Simulation summary

| Formula | Symmetry | System | Functional | Remark | Formation energy [eV] |
|---|---|---|---|---|---|
| GeGa<sub>2</sub>Te<sub>4</sub> | - | neutral tellurium vacancy (next to 6 Ga) in a sheet, supercell size: 28 atoms, reference: pure elements | PET-OMAD-S (machine-learned potential) | - | 0.61 |
| MoNbS4 | P-6m2 | neutral Mo vacancy, 24-atom cell, from the pure elements | optB88-vdW | doubtful: it includes the strain energy of another functional's geometry | 6.42 |
| α-Ga2O3 | R-3c | neutral O vacancy, 40-atom cell, O-rich | PBEsol | - | 4.79 |
| orthorhombic ordered Si<sub>0.5</sub>Ge<sub>0.5</sub> | Imm2 | neutral germanium on the silicon site (site 5 of 5), germanium-rich, 30 atoms/cell | PET-OMat-S (machine-learned potential) | - | 0.04 |
| monoclinic Hf<sub>5</sub>Nb<sub>3</sub>N<sub>8</sub> | P2/m | neutral niobium vacancy (site 1 of 2), supercell size: 32 atoms, reference: pure elements | revPBE | doubtful: it includes the strain energy of another functional's geometry | 0.28 |
| triclinic ordered Ge<sub>0.5</sub>Sn<sub>0.25</sub>Si<sub>0.25</sub>O<sub>2</sub> | P1 | neutral silicon on the germanium site (site 1 of 2), supercell size: 36 atoms, reference: pure elements | MACE-MPA-0 (machine-learned potential) | - | -3.44 |
| InAl2N3 | Cmc21 | neutral Al vacancy (site 1 of 2), 24-atom cell, from the pure elements | PBEsol | doubtful: it relaxed to a cell whose proportions differ from the given one's by over 8% | 9.06 |
| MgZnGe2O6 | R3 | neutral Mg vacancy, 40-atom cell, from the pure elements | PBE | - | 8.74 |
| tetragonal Ga<sub>3</sub>As<sub>2</sub>P | I-4m2 | neutral arsenic on the phosphorus site, supercell size: 30 atoms, reference: pure elements | r2SCAN | - | 0.10 |
| BiSbTe<sub>3</sub> | - | neutral tellurium on the bismuth site in a sheet, supercell size: 20 atoms, reference: pure elements | PBE+D3(BJ) | doubtful: it includes the strain energy of another functional's geometry | 1.21 |
| SrCaTi2O6 | I-42m | neutral Ca vacancy, 40-atom cell, from the pure elements | r2SCAN | doubtful: it includes the strain energy of another functional's geometry | 9.61 |
| monoclinic GeSi<sub>2</sub> | Cm | neutral germanium on the silicon site (site 2 of 8), silicon-rich, 24 atoms/cell | PET-OMAD-S (machine-learned potential) | - | -0.02 |
| trigonal WRuSi | P31m | neutral tungsten on the silicon site (3-fold site), supercell size: 27 atoms, reference: pure elements | BLYP | doubtful: it includes the strain energy of another functional's geometry | 2.03 |
| tetragonal Ba<sub>2</sub>IrO<sub>4</sub> | I4/mmm | neutral oxygen vacancy (next to 2 Ir), supercell size: 35 atoms, reference: pure elements | r2SCAN | - | 3.47 |
| TaC | P63mc | neutral C interstitial, 32-atom cell, Ta-rich | PBEsol | - | 1.89 |
| trigonal Cd<sub>3</sub>Zn<sub>3</sub>S<sub>4</sub>Se<sub>2</sub> | P3m1 | neutral zinc vacancy (next to 1 S and 3 Se), supercell size: 36 atoms, reference: pure elements | PBE | - | 3.47 |
| monoclinic ordered Bi<sub>2</sub>Se<sub>1.5</sub>Te<sub>1.5</sub> | Cm | neutral tellurium vacancy (site 1 of 3), supercell size: 30 atoms, reference: pure elements | r²SCAN+rVV10 | doubtful: it includes the strain energy of another functional's geometry | 1.76 |
| monoclinic RuNiGeSi | P2<sub>1</sub> | neutral silicon on the germanium site, supercell size: 32 atoms, reference: pure elements | PBE | doubtful: it includes the strain energy of another functional's geometry | -0.74 |
| Pb<sub>3</sub>SiC<sub>2</sub> | - | neutral lead on the silicon site in a sheet, supercell size: 24 atoms, reference: pure elements | PBE | doubtful: it includes the strain energy of another functional's geometry | 1.27 |
| cubic SrTiO<sub>3</sub> | - | neutral strontium vacancy, supercell size: 40 atoms, reference: pure elements | RPBE | doubtful: it includes the strain energy of another functional's geometry | 7.75 |
| rhombohedral TaCo<sub>2</sub> | R-3m | neutral tantalum vacancy, +1% biaxial (111) strain, 24-atom supercell, Co-rich conditions | r2SCAN | doubtful | 2.12 |
| B1 LiF | - | neutral lithium vacancy, lithium-rich, 32 atoms/cell | PET-OMat-S (machine-learned potential) | - | 6.23 |
| trigonal ordered W<sub>0.5</sub>Mo<sub>0.5</sub>S<sub>0.5</sub>Se<sub>1.5</sub> | P3m1 | neutral molybdenum on the tungsten site, supercell size: 24 atoms, reference: pure elements | LDA | doubtful: it includes the strain energy of another functional's geometry | -0.38 |
| orthorhombic LaCoAl<sub>4</sub> | Pmma | neutral aluminum on the cobalt site, supercell size: 24 atoms, reference: pure elements | PBE | doubtful: it includes the strain energy of another functional's geometry | 2.76 |